Simulation summary

With HSE03, we obtain for TaTi₂KO₆ [#99] (pressure: 10 GPa) (remark: not the ground state) a maximum spin magnetic moment on a single atom of 1.240 μ_B.
With r2SCAN, we obtain for Pb2ZrCrO6 [Pmm2] a maximum spin magnetic moment on a single atom of 2.010 μ_B.
Calculations on BiCo₂AgO₄ [#129] with PBE+U yield a maximum spin magnetic moment on a single atom of 2.630 μ_B.
With PBE, we obtain for FeLuB₃P [#55] a maximum spin magnetic moment on a single atom of 0.780 μ_B.